Formula, Space group, System, Method, Remark, Result
HfNbSn, I4/mmm, "(100) surface, 4.0 Å film", PBEsol, -, average DOS within approximately ±0.2 eV of the Fermi level 1.263 states/eV per atom
ordered CoGa0.8Al0.2(110) surface, "P4/mmm, no. 123", 4.0 Å film, LDA, -, average DOS within approximately ±0.2 eV of the Fermi level 1.532 states/eV per atom; spin polarisation in the vicinity of the Fermi level -58.64 %; largest single-site spin moment (m_max) 0.632 μB
Sc2RuCo(110) surface, "P4/mmm, no. 123", 11.1 Å film, r2SCAN, doubtful, average DOS within approximately ±0.2 eV of the Fermi level 0.785 states/eV per atom
MgSc2Co, "P4/mmm, no. 123", -, HSE06, -, average DOS within approximately ±0.2 eV of the Fermi level 0.252 states/eV per atom; spin polarisation in the vicinity of the Fermi level 83.98 %; largest single-site spin moment (m_max) 1.615 μB
Heusler ScPd2In, Fm-3m, "(110) surface, 6.9 Å film", r2SCAN, -, average DOS within approximately ±0.2 eV of the Fermi level 0.590 states/eV per atom
ScTiNi2(110) surface, "P4/mmm, no. 123", 6.4 Å film, r2SCAN, -, average DOS within approximately ±0.2 eV of the Fermi level 0.704 states/eV per atom
RhNi3(111) surface, "Pm-3m, no. 221", 6.2 Å film, vdW-DF-cx, -, average DOS within approximately ±0.2 eV of the Fermi level 1.697 states/eV per atom; spin polarisation in the vicinity of the Fermi level -56.13 %; largest single-site spin moment (m_max) 0.836 μB
TaNbN(010) surface, "P21/m, no. 11", 4.6 Å film, PBEsol, -, average DOS within approximately ±0.2 eV of the Fermi level 0.767 states/eV per atom